First-principles data

compound  system  method  remark  result
fluorinated monoclinic HfO₂(1̄11) surface (18.3 F/nm²)  F atom (bonded to Hf of the surface) of reacted F2 (split into 2 × F (on Hf)), adsorbed at a surface density of 0.76 × 10¹⁴ per cm²  HSE06 ΔSCF on r2SCAN+rVV10 geometries  its lab check passed, but had no case like this; the surface is metastable, as it has a lower form; other products may be lower  F 1s BE (vs. E_vac of the adsorbate-free surface, one-point calibration to experiment) 692.46 eV
a-Al₂O₃ functionalized with OH at 7.2 groups/nm²  F atom (bonded to 2 Al of the surface) of reacted XeF2 (split into Xe (with no bond to the surface) and 2 × F (on Al)), adsorbed at a surface density of 0.90 × 10¹⁴ per cm²  PBEsol ΔSCF on r2SCAN+rVV10 geometries  its lab check passed, but had no case like this; one small patch, and a learned potential made the glass; the surface is metastable, as it has a lower form; other products may be lower  F 1s BE (vs. E_vac of the adsorbate-free surface, one-point calibration to experiment) 689.98 eV
bare Si(100) p(2×2) surface with tilted dimers  F atom (in F3S; bonded to S; F-S 1.61 Å) of reacted SF6 (split into F3S (on Si) and 3 × F (on Si)), adsorbed at a surface density of 0.85 × 10¹⁴ per cm²  PBEsol ΔSCF on r2SCAN+rVV10 geometries  its lab check passed, but had no case like this; other products may be lower; less sure, as electrons probably drifted into a level that the hole pulls down  F 1s BE (vs. E_vac of the adsorbate-free surface, one-point calibration to experiment) 691.14 eV
pristine Mo(110)  F atom (in F5W; bonded to W, and to Mo of the surface; one of 4 alike) of the adsorbed product of the step WF6 → WF5* + F*, adsorbed at a surface density of 0.89 × 10¹⁴ per cm²  PBEsol ΔSCF on r2SCAN+rVV10 geometries  its lab check passed, but had no case like this; the product may have lower forms  F 1s binding energy (referenced to the Fermi level, calibrated to one measured line) 684.75 eV
clean amorphous InGaZnO₄ surface  F atom (bonded to Zn and Ga of the surface) of reacted CF2 (split into CF (on Ga and O) and F (on Ga and Zn)), adsorbed at a surface density of 0.86 × 10¹⁴ per cm²  HSE06 ΔSCF on r2SCAN+rVV10 geometries  its lab check passed, but had no case like this; one small patch, and a learned potential made the glass; other products may be lower  F 1s BE (vs. E_vac of the adsorbate-free surface, one-point calibration to experiment) 690.15 eV
bare monoclinic ZrO2(-111)  F atom (bonded to 2 Zr of the surface) of reacted XeF2 (split into Xe (on Zr) and 2 × F (on Zr)), coverage 0.75 per nm²  PBEsol ΔSCF on r2SCAN+rVV10 geometries  its lab check passed, but had no case like this; other products may be lower  F 1s BE (vs. E_vac of the adsorbate-free surface, one-point calibration to experiment) 689.89 eV
clean, distorted cubic TaN(100) surface  F atom (in C4F6; bonded to C; F-C 1.34 Å; one of 2 alike) of reacted octafluorocyclobutane (split into C4F6 (on Ta) and 2 × F (on Ta)), adsorbed at a surface density of 0.65 × 10¹⁴ per cm²  r2SCAN ΔSCF on r2SCAN+rVV10 geometries  its lab check passed, but had no case like this; the thin slab distorts; the surface is metastable, as it has a lower form; the slab is probably too thin, so it may be 0.4 eV off; other products may be lower  F 1s binding energy (referenced to the Fermi level, calibrated to one measured line) 688.92 eV
SiO₂ (amorphous, Si-CH₃ coverage 4.1 nm⁻²)  F atom (in a molecule with no bond to the surface; bonded to C; one of 6 alike) of intact adsorbed hexafluoroacetylacetone (enol), adsorbed at a surface density of 0.69 × 10¹⁴ per cm²  r2SCAN ΔSCF on r2SCAN+rVV10 geometries  its lab check passed, but had no case like this; one small patch, and a learned potential made the glass; at best metastable, as a reacted form is lower  F 1s BE (vs. E_vac of the adsorbate-free surface, one-point calibration to experiment) 693.35 eV
(111)-oriented CoSi₂ with a bare surface ending in the atomic planes Si, Co, Si  F atom (in FS; bonded to S) of reacted SF4 (split into FS (on Co and Si) and 3 × F (on Si)), adsorbed at a surface density of 0.91 × 10¹⁴ per cm²  r2SCAN ΔSCF on r2SCAN+rVV10 geometries  its lab check passed, but had no case like this; other products may be lower  F 1s binding energy (referenced to the Fermi level, calibrated to one measured line) 684.34 eV
amorphous Si₃N₄ bearing 4.3 NH₂ groups and 4.3 NH groups per square nanometer  F atom (bonded to Hf; accepting an H bond from N; F-Hf 1.98 Å; one of 3 alike) of intact adsorbed HfF4, adsorbed at a surface density of 0.86 × 10¹⁴ per cm²  PBEsol ΔSCF on r2SCAN+rVV10 geometries  its lab check passed, but had no case like this; one small patch, and a learned potential made the glass; the surface is metastable, as it has a lower form  F 1s BE (vs. E_vac of the adsorbate-free surface, one-point calibration to experiment) 688.40 eV
bare (101̄0) face of AlN  F atom (bonded to Al of the surface) of reacted HF (split into F (on Al) and H (on N)), adsorbed at a surface density of 1.08 × 10¹⁴ per cm²  r2SCAN ΔSCF on r2SCAN+rVV10 geometries  its lab check passed, but had no case like this; other products may be lower  F 1s BE (vs. E_vac of the adsorbate-free surface, one-point calibration to experiment) 689.25 eV
bare Ru(0001)  F atom (bonded to W, and to Ru of the surface; F-W 2.14 Å, F-surface Ru 2.22 Å) of intact adsorbed WF6, coverage 0.99 per nm²  PBEsol ΔSCF on r2SCAN+rVV10 geometries  its lab check passed, but had no case like this  F 1s binding energy (referenced to the Fermi level, calibrated to one measured line) 683.19 eV